DFT results

According to r2SCAN, LiLaCo26Ni14Al4B12 (R3m) has a bulk modulus K of 214 GPa.

At the r2SCAN level, the TiRu3Ga3(010) surface (Cmcm, #63) shows an E_surf of 1.0 J m-2.

At the r2SCAN level, GdBi15O16(SO3)8 (P1, #1) shows a theoretical density of 7.67 g/cm³, a signed distance to the hull of all other phases (positive above) of 69 meV atom⁻¹ and an E_coh of 4.18 eV/atom.

According to r2SCAN, HfTi4N (C2/c, #15) has a theoretical density of 6.72 g/cm³, a signed distance to the hull of all other phases (positive above) of 50 meV atom⁻¹, an E_coh of 5.68 eV/atom and a Fermi-level density of states of 0.60 per eV per atom.

According to G0W0@r²SCAN, NdTiSbO6 (P-1) (remark: 4f levels left out) has a calculated smallest vertical QP gap minus fundamental QP gap (G₀W₀ without e–h interaction) of 0.00 eV.

According to HSE06, Na6(BO4)(BO3) (Pc, #7) has a magnetic moment per atom of 0.0 μ_B/atom.

At the r2SCAN level, Ni26IrPt4AuGe30BSb (Pm, #6) shows a ΔHf of -0.3 eV/atom.

At the r2SCAN level, the Li2BaSrSb2(01-11) surface (P-3m1, #164) shows an E_surf of 0.6 J m-2.

According to HSE06, Gd2NH3 (I-42d, #122) has a calculated minimum vertical gap between the valence and conduction bands of 2.36 eV and a calculated Eg (with SOC) of 2.23 eV.

According to r2SCAN, Ti5AlGeSi8 (P-1) has a bulk modulus K of 142 GPa.

At the r²SCAN+D4 level, the LiTa2S6(10-12) surface (P-31m, #162) shows an E_surf of 0.2 J m-2.

According to r²SCAN+rVV10, Zn3BeTe4 (I-42m, #121) has a theoretical density of 5.59 g/cm³, a signed distance to the hull of all other phases (positive above) of 6 meV atom⁻¹ and an E_coh of 2.88 eV/atom.